## tetragonal SnTi2ScC (#123)
DFT (r2SCAN) results
mean Bader basin volume (Sc): 10.7 Å³
mean Bader basin volume (Ti): 11.8 Å³
mean Bader basin volume (Sn): 32.2 Å³
mean Bader basin volume (C): 15.1 Å³

## hexagonal BiGaMg14 (#187)
DFT (r2SCAN) results
mean Bader basin volume (Mg): 13.4 Å³
mean Bader basin volume (Ga): 47.2 Å³
mean Bader basin volume (Bi): 52.2 Å³

## K2U3O8(IO3)4 (P-1)
DFT (r2SCAN) results
mean Bader basin volume (K): 19.7 Å³
mean Bader basin volume (U): 14.5 Å³
mean Bader basin volume (I): 17.1 Å³
mean Bader basin volume (O): 15.9 Å³

## tetragonal AlGaIr2Fe2Hf2 (#115)
DFT (r2SCAN) results
mean Bader basin volume (Hf): 11.8 Å³
mean Bader basin volume (Fe): 13.7 Å³
mean Bader basin volume (Ir): 23.5 Å³
mean Bader basin volume (Ga): 12.2 Å³
mean Bader basin volume (Al): 6.0 Å³

## trigonal PtPdLa2Sb2 (#156)
r2SCAN+rVV10 results
mean Bader basin volume (La): 22.1 Å³
mean Bader basin volume (Pd): 23.5 Å³
mean Bader basin volume (Pt): 26.7 Å³
mean Bader basin volume (Sb): 28.1 Å³

## orthorhombic CuNi3Ge (#63)
DFT (r2SCAN) results
mean Bader basin volume (Ni): 10.9 Å³
mean Bader basin volume (Cu): 10.4 Å³
mean Bader basin volume (Ge): 12.8 Å³

## Mn2Si4O11 (P-1)
r2SCAN+U results
mean Bader basin volume (Mn): 8.9 Å³
mean Bader basin volume (Si): 2.7 Å³
mean Bader basin volume (O): 15.2 Å³

## monoclinic Fe3K4F12 (#12)
r2SCAN+U results
mean Bader basin volume (K): 18.0 Å³
mean Bader basin volume (Fe): 8.0 Å³
mean Bader basin volume (F): 14.2 Å³

## Sr3Mg7Ag4 (C2/m)
DFT (r2SCAN) results
mean Bader basin volume (Sr): 21.6 Å³
mean Bader basin volume (Mg): 14.3 Å³
mean Bader basin volume (Ag): 48.4 Å³

## triclinic C11H14CuN4O7 (#2)
r2SCAN+rVV10 results
mean Bader basin volume (Cu): 10.5 Å³
mean Bader basin volume (C): 8.3 Å³
mean Bader basin volume (O): 17.2 Å³
mean Bader basin volume (N): 13.2 Å³
mean Bader basin volume (H): 3.6 Å³

## tetragonal GaZr4Ge7 (#119)
DFT (r2SCAN) results
mean Bader basin volume (Zr): 14.5 Å³
mean Bader basin volume (Ga): 17.4 Å³
mean Bader basin volume (Ge): 20.3 Å³

## cubic ferrous disulfide
DFT (r2SCAN) results
mean Bader basin volume (Fe): 9.2 Å³
mean Bader basin volume (S): 15.1 Å³

## Sr3Ge2N2 (P21/m)
DFT (r2SCAN) results
mean Bader basin volume (Sr): 19.7 Å³
mean Bader basin volume (Ge): 30.0 Å³
mean Bader basin volume (N): 18.6 Å³

## tetragonal Co2YB2 (#139)
DFT (r2SCAN) results
mean Bader basin volume (Y): 13.9 Å³
mean Bader basin volume (Co): 11.4 Å³
mean Bader basin volume (B): 11.1 Å³

## tetragonal Co2SmGe2 (#139)
DFT (r2SCAN) results
mean Bader basin volume (Sm): 17.9 Å³
mean Bader basin volume (Co): 13.7 Å³
mean Bader basin volume (Ge): 18.0 Å³

## orthorhombic GaZn5Ir6 (#71)
DFT (r2SCAN) results
mean Bader basin volume (Ir): 17.6 Å³
mean Bader basin volume (Zn): 9.5 Å³
mean Bader basin volume (Ga): 9.6 Å³